Calculated properties

half-Heusler LiAlSn (F-43m) was studied in DFT-PBEsol, where its density equals 3.902 g/cm3, its ⟨d_NN⟩ equals 2.763 Å, its unit-cell edge length a equals 6.381 Å and its average of the 8 shortest interatomic distances from the Sn site equals 2.763 Å.
orthorhombic BaCuO2 (Cmcm, orthorhombic) was studied in DFT-r2SCAN, where its mean atomic volume equals 16 Å3/atom.
Within DFT (LDA), alpha-PbO (P4/nmm) (+1.6% uniaxial strain along [100]) is found to have a strain energy of 0.172 meV atom⁻¹ and a uniaxial stress σ (positive in tension) of 0.178 GPa.
monoclinic Ga2AlP2As (Cm, monoclinic) (uniaxial strain ε = +1.6% along [100]) was studied in DFT-r2SCAN, where its static dielectric constant equals 11.
tetragonal WCo2Ni (P4/mmm, tetragonal) was studied in DFT (LDA), where its density of states N(E) averaged over approximately E_F ± 0.2 eV equals 0.530 states/eV per atom and its avg. Fermi velocity v_F equals 2.359 10⁵ m/s.
monoclinic Na2H2S (C2/c, monoclinic) was studied in evGW0@r²SCAN, where its theoretical smallest valence-to-conduction band gap at the same k-point equals 6.276 eV.
TiZn2Si (P4/mmm) (+2% biaxial strain in the (001) plane) was studied in MACE-MPA-0 (machine-learned potential) (remark: without LO-TO splitting), where its highest optical phonon frequency at Γ equals 268 cm⁻¹.
Within DFT-PBEsol, RbSrCO3F (P-6m2) is found to have an E_form of -2.5 eV/atom.
tetragonal Pt4Pd6LiAg (I4/mmm, tetragonal) was studied in DFT-PBEsol, where its bulk modulus B_0 equals 187 GPa.
trigonal ZrWS2Te2 (P3m1, trigonal) (at a pressure of 4 GPa) was studied in rVV10, where its theoretical VBM–CBM gap equals 0.0 eV.
tetragonal WPt2Al (P4/mmm, tetragonal) was studied in DFT-PBEsol, where its E_form equals -0.5 eV/atom.
Within GLLB-SC, tetragonal MgZnSe2 (I-42d, tetragonal) is found to have an effective mass of electrons of 0.19 m₀.